First-principles data

(PH3S)(PH3Se) (No. 4)
functional: r2SCAN+D4
calculated density: 1.95 g/cm3
ΔE vs. competing phases: 48 meV atom⁻¹

Sc3SnB (No. 221)
functional: DFT (PBE)
calculated density: 4.36 g/cm3
cohesive energy of the solid: 4.97 eV per atom
density of states at the Fermi level: 0.29 per eV per atom

Sr2IrO4 (No. 64)
functional: r2SCAN meta-GGA
calculated density: 7.37 g/cm3
cohesive energy of the solid: 5.35 eV per atom

Fe3N (No. 182)
functional: DFT (PBE)
calculated density: 7.48 g/cm3
ΔE vs. competing phases: 1 meV atom⁻¹
cohesive energy of the solid: 5.07 eV per atom
density of states at the Fermi level: 0.72 per eV per atom
expt.: density 7.36 g/cm³

Li2PtH2 (No. 71)
functional: r2SCAN meta-GGA
calculated density: 7.12 g/cm3
ΔE vs. competing phases: -29 meV atom⁻¹
cohesive energy of the solid: 3.25 eV per atom
density of states at the Fermi level: 0.07 per eV per atom

LaLuF6 (P21/m), no spin
functional: r2SCAN meta-GGA
calculated density: 6.89 g/cm3
cohesive energy of the solid: 6.12 eV per atom

YCo2 (No. 194)
functional: DFT (PBE)
calculated density: 7.39 g/cm3
ΔE vs. competing phases: 16 meV atom⁻¹
cohesive energy of the solid: 4.91 eV per atom
density of states at the Fermi level: 1.40 per eV per atom

K2Ni3O4 (R-3m)
functional: r2SCAN+rVV10
calculated density: 4.11 g/cm3
ΔE vs. competing phases: 38 meV atom⁻¹
cohesive energy of the solid: 4.38 eV per atom

H5As3O10 (No. 1)
functional: r2SCAN meta-GGA
calculated density: 3.11 g/cm3
cohesive energy of the solid: 3.84 eV per atom

YIrGa (No. 62), no spin
functional: r2SCAN meta-GGA
calculated density: 10.24 g/cm3
cohesive energy of the solid: 5.63 eV per atom
density of states at the Fermi level: 0.67 per eV per atom

Pd2CdZn (No. 139), no spin
functional: r2SCAN meta-GGA
calculated density: 10.47 g/cm3
cohesive energy of the solid: 3.17 eV per atom
density of states at the Fermi level: 0.21 per eV per atom

HgCl2 (No. 62)
functional: r2SCAN+rVV10
calculated density: 5.70 g/cm3
cohesive energy of the solid: 1.97 eV per atom
expt.: density 5.43 g/cm³, cohesive energy 529 kJ/mol, or 1.828 eV per atom (enthalpy of atomisation at 298.15 K)

scheelite CeVO4
functional: r2SCAN meta-GGA
calculated density: 5.39 g/cm3
ΔE vs. competing phases: 19 meV atom⁻¹
cohesive energy of the solid: 6.56 eV per atom
expt.: CeVO4 (wakefieldite, zircon type, I41/amd): density 4.8 g/cm³ (calculated from X-ray cell, natural mineral with small Pb content)

Na3AlP2 (No. 72)
functional: vdW-DF3-opt2
calculated density: 1.97 g/cm3
expt.: density 1.94 g/cm³ (orthorhombic, X-ray density)

NaTlIn (No. 186)
functional: r2SCAN meta-GGA
calculated density: 6.90 g/cm3
cohesive energy of the solid: 2.01 eV per atom
density of states at the Fermi level: 0.36 per eV per atom

Rb2MgCrF6 (No. 139)
functional: r2SCAN+U
calculated density: 4.18 g/cm3
ΔE vs. competing phases: 24 meV atom⁻¹

Sc3Ti2Ga4 (P63/mcm)
functional: DFT (PBE)
calculated density: 5.13 g/cm3
ΔE vs. competing phases: 47 meV atom⁻¹
cohesive energy of the solid: 4.20 eV per atom
density of states at the Fermi level: 0.87 per eV per atom

half-Heusler HfCoSb
functional: r2SCAN meta-GGA
calculated density: 10.89 g/cm3
ΔE vs. competing phases: -258 meV atom⁻¹
cohesive energy of the solid: 5.24 eV per atom

RbInCrF4 (Cm)
functional: r2SCAN+U
calculated density: 3.88 g/cm3
ΔE vs. competing phases: 201 meV atom⁻¹

NaAgSnSe2 (No. 164)
functional: HSEsol
calculated density: 5.31 g/cm3
ΔE vs. competing phases: 146 meV atom⁻¹

Mg3Au (No. 221)
functional: DFT (PBEsol)
calculated density: 5.97 g/cm3
density of states at the Fermi level: 0.34 per eV per atom

Li3Ni2O5 (No. 5)
functional: r2SCAN+U
calculated density: 4.47 g/cm3
ΔE vs. competing phases: 28 meV atom⁻¹

Zr3GeO8 (I-42m)
functional: DFT (PBE)
calculated density: 5.84 g/cm3
ΔE vs. competing phases: 3 meV atom⁻¹
cohesive energy of the solid: 6.91 eV per atom

LiNi2O4 (Imma)
functional: r2SCAN meta-GGA
calculated density: 4.85 g/cm3
ΔE vs. competing phases: -48 meV atom⁻¹
cohesive energy of the solid: 4.52 eV per atom

CaCuP (P63/mmc)
functional: r2SCAN meta-GGA
calculated density: 4.07 g/cm3
cohesive energy of the solid: 4.12 eV per atom
density of states at the Fermi level: 0.04 per eV per atom

Na2AlBO4 (No. 82)
functional: r2SCAN meta-GGA
calculated density: 2.99 g/cm3
ΔE vs. competing phases: 49 meV atom⁻¹
cohesive energy of the solid: 5.49 eV per atom

NbTcO4 (P-421m)
functional: r2SCAN meta-GGA
calculated density: 6.25 g/cm3
ΔE vs. competing phases: 0 meV atom⁻¹
cohesive energy of the solid: 6.32 eV per atom

SmHS (No. 194)
functional: r2SCAN meta-GGA
calculated density: 6.25 g/cm3
ΔE vs. competing phases: -92 meV atom⁻¹

RuZnGe (No. 43)
functional: r2SCAN meta-GGA
calculated density: 9.58 g/cm3
ΔE vs. competing phases: 54 meV atom⁻¹
cohesive energy of the solid: 4.09 eV per atom

WOCl4 (No. 79)
functional: r2SCAN+rVV10
calculated density: 4.09 g/cm3
ΔE vs. competing phases: -37 meV atom⁻¹
cohesive energy of the solid: 4.19 eV per atom
expt.: density 3.95 g/cm³ (tetragonal)

GdThSbO2 (No. 64)
functional: r2SCAN meta-GGA
calculated density: 8.96 g/cm3
ΔE vs. competing phases: 40 meV atom⁻¹
cohesive energy of the solid: 6.65 eV per atom

LuMoO4(IO3) (No. 143)
functional: r2SCAN+D4
calculated density: 4.51 g/cm3
ΔE vs. competing phases: 70 meV atom⁻¹